clean TiN(100), reaction Ru(tmm)(CO)3 → Ru(tmm)(CO)2* + CO* (Ru(tmm)(CO)3 = tricarbonyl(trimethylenemethane)ruthenium) at a full inhibitor layer of diethyl disulfide (bound by Et2S2 → 2 C2H5S*; 2.8 per nm²), 1.78 nm² cell by optB88-vdW//r2SCAN+rVV10 (remark: not checked against measurements; its electronic state is in doubt) → activation barrier (from the adsorbed state) 2.38 eV
Cl-covered Si$_{0.5}$Ge$_{0.5}$(100)-(2×1) in which both atoms of every dimer carry one Cl each, reaction Si3H8 → SiH(SiH3)2* + H*, 1.22 nm² cell by optB88-vdW//r2SCAN+rVV10 (remark: r2SCAN+rVV10 missed its lab check on barriers; one random arrangement of the alloy) → activation barrier (from the adsorbed state) 1.61 eV, transition-state energy (relative to the separated reactants) 1.15 eV